Calculated properties

Bi1 Cs1 Ge1 S4 in No. 14 by r2SCAN shifted to the HSE06 gap with spin–orbit coupling → refractive index at 589 nm nearly normal to the ab plane 2.69, index of refraction along b at a wavelength of 589 nm 2.91, refractive index n at 10° from [100] (λ = 589 nm) 2.94
La1 O9 P3 in No. 9 by r2SCAN shifted to the HSE06 gap → index of refraction along b at a wavelength of 589 nm 1.54, refractive index at 589 nm nearly normal to the ab plane 1.54, refractive index n at 4° from [100] (λ = 589 nm) 1.55; vs experiment: La1 O9 P3 (amorphous): refractive index 1.6 (at 546.06 nm, melt-quenched glass)
C16H18 in No. 15 by r2SCAN+rVV10 shifted to the HSE06 gap → n (λ = 589 nm, E at 53° to c) 1.68, index of refraction along b at a wavelength of 589 nm 1.85, refractive index n at 36° from [100] (λ = 589 nm) 1.94
Cs1 O8 Pm1 S2 in No. 147 by r2SCAN shifted to the HSE06 gap → RI at 589 nm (polarization ⊥ c) 1.56, refractive index along the c axis at 589 nm 1.57
Na2Mg(SeO4)2·2H2O in P-1 by r2SCAN shifted to the HSE06 gap → refractive index n at 14° from [100] (λ = 589 nm) 1.62, n (λ = 589 nm, E at 51° to c) 1.64, n (λ = 589 nm, E at 39° to c) 1.66
C10H5BrCl2N2 in No. 4 by r2SCAN+rVV10 shifted to the HSE06 gap → index of refraction along b at a wavelength of 589 nm 1.79, n (λ = 589 nm, E at 20° to c) 1.88, refractive index n at 37° from [100] (λ = 589 nm) 1.99
Hg1 I3 in No. 5 by r2SCAN+rVV10 shifted to the HSE06 gap → n (λ = 589 nm, E at 6° to c) 2.36, index of refraction along b at a wavelength of 589 nm 2.52, index of refraction at 589 nm approximately perpendicular to the bc-plane 3.68
Bi1 Cl8 Co2 Rb1 in No. 148 by r2SCAN+U+rVV10 shifted to the HSE06 gap → RI at 589 nm (polarization ⊥ c) 1.92, refractive index along the c axis at 589 nm 1.94
I3 K5 O2 Rb2 in No. 139 by r2SCAN+rVV10 shifted to the HSE06 gap → RI at 589 nm (polarization ⊥ c) 1.76, refractive index along the c axis at 589 nm 1.80
F7 Ni2 Rb1 Tl2 in No. 139 by r2SCAN+U shifted to the HSE06 gap → RI at 589 nm (polarization ⊥ c) 1.80, refractive index along the c axis at 589 nm 1.79
Li2PaF6 in P-31m by r2SCAN shifted to the HSE06 gap → RI at 589 nm (polarization ⊥ c) 1.52, refractive index along the c axis at 589 nm 1.53
Ba3 In1 O9 Ru2 in No. 194 by r2SCAN shifted to the HSE06 gap → RI at 589 nm (polarization ⊥ c) 2.14, refractive index along the c axis at 589 nm 3.34